Calculated properties

An O atom (bonded to 3 Ga; to 2 Ga and 1 Zn without the defect; 1.76 Å from the defect) at an O vacancy (charge +2; the missing O was bonded to 3 Ga; nearest metals Ga at 1.9 Å, Ga at 1.9 Å, Ga at 2.1 Å, Ga at 3.2 Å and Zn at 3.5 Å) in amorphous Ga-Zn oxide (Ga:Zn = 2:1) was studied in r2SCAN (remark: not checked against measurements; a learned potential made the glass; includes a lasting rearrangement of the glass; without the cell's charged background, about 0.2 eV higher per unit of positive charge; with the core hole its sign may differ), where its O 1s XPS binding energy shift (initial-state approximation) referenced to the mean of all O sites in the defect-free film equals 0.69 eV and its change in the atom's initial-state O 1s binding energy on introducing the defect equals 0.58 eV. Within LDA, PbTiO3 crystallized in a perovskite lattice ((110) film at 0% biaxial strain, space group P1, pseudocubic axes a ≤ b, single domain at 0 K and fixed strain) (remark: the same calculation in r2SCAN+rVV10 missed its lab check; the cell is polar, so this may be a frozen ferroelectric's response) is found to have a smallest eigenvalue of the static dielectric tensor of 36.1, an intermediate principal static dielectric constant of 208 and a maximum static dielectric eigenvalue ε_max of 540. the reaction Ir(cod)(Cp)* → Ir(cyclo[CCHCHCHCH])(cod)* + H* on Ir(211) precovered with 7.7 O per nm² (1.82 nm² cell, cod: 1,5-cyclooctadiene) was studied in RPBE//rev-vdW-DF2 (remark: the barrier may be too low, as DFT didn't follow the whole path), where its barrier height from the adsorbed reactant to the transition state equals 0.89 eV. PH3 adsorbed on hydroxylated α-Al2O3(1-102), with 4.1 terminal OH and 4.1 bridging OH per nm² (coverage 0.82 per nm², intact) was studied in r2SCAN+rVV10, where its energy cost of deforming the surface to its adsorbed geometry equals 0.32 eV, its adsorbate strain energy (distortion/interaction analysis) equals 0.09 eV, its interaction energy between the distorted adsorbate and distorted surface equals -1.36 eV, its non-local dispersion part of the adsorption energy equals -0.22 eV, its change in zero-point energy upon adsorption equals 0.12 eV and its maximum adsorbate vibrational wavenumber (harmonic approximation) equals 2515 cm⁻¹. Within r2SCAN ΔSCF, the lanthanum-hydrogen pair (La(Zr)–H(i)) in HZO (HfZrO4) in Pc (polar orthorhombic phase, Hf and Zr in alternate (001) planes, charge 0, atom: O with 1 H at 0.97 Å, 1 Zr at 2.13 Å, 1 Hf at 2.24 Å and 1 La at 2.47 Å, 1.0 Å from the defect) (remark: such values missed their lab check) is found to have an O 1s binding energy shift with respect to the corresponding site in the pristine bulk of 2.22 eV, an O 1s binding energy minus its site-averaged value in the defect-free lattice of 2.00 eV, an O 1s BE shift due to initial-state effects, relative to the same lattice site in the pristine bulk of 1.45 eV and a screening contribution to the O 1s binding-energy shift with respect to the corresponding site in the pristine crystal of 0.77 eV. Within binary-encounter-Bethe (BEB) theory on G0W0 levels//ωB97X-D3(BJ), gaseous NiCl2(thf) (name: dichloro(tetrahydrofuran)nickel) (remark: not checked against measurements) is found to have a total electron ionization cross section at 100 eV of 21.2 Å², a total electron ionization cross section at 200 eV of 17.7 Å², a total electron ionization cross section at 500 eV of 10.9 Å² and a total electron ionization cross section at 1000 eV of 6.75 Å². Within PBEsol ΔSCF on r2SCAN+rVV10 geometries, a Ga atom (bonded to 3 C, and to O of the surface) of intact adsorbed GaEt3 on β-Si3N4(0001) (6.0 OH/nm², 6.0 NH/nm²) (coverage 0.67 per nm²) (remark: its lab check passed, but had no case like this; the surface is metastable, as it has a lower form; its calibration, in a metal, may not carry over) is found to have a BE(Ga 2p3/2) relative to E_vac of the surface prior to adsorption (single-line experimental calibration) of 1121.41 eV. the aqueous cleavage of the Si-Si bond of SiH-Si at a corner of a ten-atom cage cut from silicon and capped with H, as on a (111) face (a cluster model of silicon) by water (helped by H3PO4) (3 further explicit waters, etchant at 1 mol/L, associative path) was studied in ωB97M-V/SMD//B3LYP-D4 (remark: this method missed its lab check), where its Δ‡G at 25 °C (greatest increase from the reactants or any preceding local minimum) equals 158.6 kJ mol⁻¹, its base-10 logarithm of the per-bond Eyring rate in s⁻¹ at 25 °C and an etchant concentration of 1 mol L⁻¹ equals -15.0 and its log_10 of the per-bond second-order Eyring rate constant (M⁻¹ s⁻¹) at 25 °C in the dilute limit equals -15.0. Within RPBE on r2SCAN geometries, Rh migration by the vacancy mechanism in ZrB2 in P6/mmm (on Zr's site, paired with a vacancy of Zr) (remark: not checked against measurements; activation energies built on it missed their lab check) is found to have a migration barrier within the (001) plane of 4.53 eV and a highest saddle-point energy for solute jumps, relative to the most stable solute–vacancy pair of 2.35 eV. Within rev-vdW-DF2 with HSE06 band edges, interstitial lithium in Al8SbAs7 in F-43m (an ordered alloy, with the pure elements as reservoirs) (remark: a lower state may be missing; not checked against measurements) is found to have a defect formation enthalpy with the Fermi energy at midgap of -0.50 eV and a q minimizing the formation energy E_f(q) at EF = Eg/2 above the VBM of 1 e. The reaction Se-Se + CH3OH → Se-OCH3 + H-Se of one molecule with one Se-Se bond in GeSe2 glass (at one 2.38 Å bond picked for a low transition state, with the attacked Se bonded to 1 Ge and 1 Se, and the leaving Se to 1 Ge and 1 Se at an angle of 96° to the bond, at the transition state) was studied in r2SCAN+rVV10 (remark: a learned potential made the glass; a higher saddle may lie on the way), where its wavenumber of the imaginary mode with the remaining glass immobilised equals 143 cm⁻¹, its attacked selenium to leaving selenium distance equals 3.91 Å, its Se–O_mol distance at the attacked Se equals 1.93 Å, its O(molecule)–H(transferred) distance equals 1.26 Å and its leaving Se–transferred H separation equals 1.67 Å. Within r2SCAN, an In atom (bonded to 6 O; 3.80 Å from the defect) at interstitial H (charge -1; as H on metal; nearest metals Zn at 1.6 Å, Zn at 1.7 Å, In at 2.9 Å, In at 3.3 Å and Zn at 3.6 Å) in amorphous ternary oxide containing indium and zinc in a mole ratio of 2 to 1 (remark: such values missed their lab check, which had only other elements; a learned potential made the glass; usually not the lowest form at this charge; includes a lasting rearrangement of the glass) is found to have a C_Q (e²qQ/h) of ¹¹⁵In of 223 MHz and an asymmetry ηQ of the quadrupole coupling tensor of 0.85. A Hf atom (bonded to 7 O at 2.04 to 2.29 Å; bonded to the added O; 3.1 Å into the amorphous HfO2 from the interface) at interstitial O (charge -2; 1.1 Å into the amorphous HfO2 from the interface) in a stack of HfO2 on SiO2 (both amorphous) was studied in HSE06 (remark: one small model of the interface), where its ground-state IAO charge of Hf equals 1.59 e. Within r2SCAN, one nitrogen atom introduced into the amorphous Ta50N32O18 structure (in one cell, at the most stable site, with nearby atoms Ta 2.12, Ta 2.16, Ta 2.17, Ta 2.23, Ta 2.35 Å away) (remark: a most stable site has a host atom moved to another place, and a lower one may have been missed; a learned potential made the glass) is found to have a frequency of the lowest of three localized N vibrations with the host held fixed of 407 cm⁻¹, a middle of the three N normal-mode frequencies in a rigid host of 505 cm⁻¹ and a vibrational frequency ν_max of N (highest of 3 modes, fixed host) of 627 cm⁻¹. the reaction [Sb(OH)6]⁻ + H4SiO4 ⇌ [Sb(H3SiO4)(OH)5]⁻ + H2O in aqueous solution (ligand, in any protonation state: silicate) was studied in ωB97M-V/C-PCM//B3LYP-D4 with no outer waters (remark: not checked against measurements, and ωB97M-V/SMD's mean absolute error on binding constants is 9.3 log units), where its log10(Keq) at T = 25 °C equals 3.8. Within binary-encounter-Bethe (BEB) theory on Hartree-Fock orbitals with an ωB97M-V threshold, gaseous SiMe2(NiPr2) (name: (diisopropylamido)dimethylsilicon) (remark: this method missed its lab check) is found to have a maximum total EI cross section of 27.1 Å².